{"compound": "SiCl(CH3)3(ads) → Si(CH3)3(ads) + Cl(ads) on the Mo(110) surface", "method": "rev-vdW-DF2", "remark": "not checked against measurements", "reaction energy (each species adsorbed separately) [eV]": -1.63}
{"compound": "elementary step *CH2CH → *CH2C + *H on the Si/Ti-terminated (131) facet of TiSi2 (C54 structure, a < b < c)", "method": "rev-vdW-DF2", "remark": "not checked against measurements", "reaction energy (each species adsorbed separately) [eV]": 0.22}
{"compound": "splitting of CCHC(O)CHCCHC* into co-products CCHCCHCO* and CHC* on the (0001) face of ruthenium", "method": "rev-vdW-DF2", "remark": "not checked against measurements", "reaction energy (each species adsorbed separately) [eV]": 0.13}
{"compound": "amorphous SiO2 with 4.1 OH per nm², carrying the product of O-H* + Ru(dmpd)2 → O-Ru(dmpd)* + Hdmpd", "system": "reaction Ru(dmpd)* + H2 → RuH* + Hdmpd, 1.45 nm² supercell", "method": "r²SCAN+rVV10", "remark": "not checked against measurements; one patch of a glass that a learned potential made; the precursor's own reaction is doubtful; the slab has a lower form", "reaction energy (from the separated reactants to the adsorbed products) [eV]": -0.39, "reaction energy (from the separated reactants to the separated products) [eV]": 2.47, "desorption energy of the gaseous product [eV]": 2.86}